GaGeSe (R3̄m, #166); r2SCAN with spin–orbit coupling (remark: The undoped crystal's own electrons and holes change the coefficient by 10 μV/K or more up to 10¹⁸ per cm³ at 900 K, and the second set's often at heavier doping and lower temperature too. Those values hang on the gap, and on giving electrons and holes the same relaxation time. r2SCAN usually makes a gap too narrow. HSE06 gives these bands a gap of 0.98 eV); undoped electrical conductivity over relaxation time at 600 K 0.0061 ×10¹⁸ per Ω m s; undoped electrical conductivity over relaxation time at 900 K 0.089 ×10¹⁸ per Ω m s
hexagonal La₂O₂S (P3̄m1, #164), mobile electrons; r2SCAN with spin–orbit coupling; largest ratio of power factor to scattering time at 300 K with a thermopower of at least 100 μV/K in magnitude 17 ×10¹⁰ W/(m K² s)
Mg₂Sr₂P₃ (C2/m, #12); DFT-HSE06; electronic dielectric constant 7.28; index of refraction 2.70; birefringence Δn 0.101; R (below Eg) 0.211; αel 27.2 Å³ per formula unit
NpLi₄O₅ (I4/m, #87); DFT-r2SCAN; Li-projected mean phonon frequency 332 1/cm; Np-projected mean phonon frequency 169 1/cm; O-projected mean phonon frequency 382 1/cm